Simulation summary

## LiScTe2 (space group P-3m1)
DFT-r2SCAN results
calculated band gap: 0.81 eV